First-principles data

r2SCAN on HSE06 geometries gives the (Gaᵢ + B_Ga) complex in wurtzite gallium(III) nitride (No. 186) (charge 0, spin 1/2, about Cs symmetry, nucleus: Ga with 3 N at 1.94 to 1.95 Å and 1 B at 2.00 Å, 2.99 Å from the atom with the most spin) (remark: the isotropic part lacks core polarization; in a test radical the isotropic part was over 25% off the all-electron value) an A_iso(⁶⁹Ga) of 719 MHz and a dipolar hyperfine coupling T(⁶⁹Ga) (A∥ = A_iso + 2T) of 45.1 MHz.
r2SCAN on HSE06 geometries predicts that the Li_Ga defect in β-gallia (No. 12) (charge -1, spin 1/2, on the Ga site with 4 O at a mean 1.84 Å, about Cs symmetry, nucleus: Ga with 4 O at 1.83 to 1.86 Å, 4.27 Å from the atom with the most spin) (remark: the isotropic part lacks core polarization; in a test radical the isotropic part was over 25% off the all-electron value) has an A_iso(⁶⁹Ga) of -4.73 MHz and a dipolar hyperfine coupling T(⁶⁹Ga) (A∥ = A_iso + 2T) of 0.23 MHz.
DD-PBE0 on HSE06 geometries gives the Irᵢ defect in ZB gallium(III) arsenide (charge +2, spin 1/2, about Cs symmetry, nucleus: Ga with 4 As at 2.44 to 2.47 Å, 4.1 Å from the atom with the most spin, mean of 2 alike) (remark: the isotropic part lacks core polarization) an A_iso(⁶⁹Ga) of 88.1 MHz and a dipolar hyperfine coupling T(⁶⁹Ga) (A∥ = A_iso + 2T) of 7.07 MHz.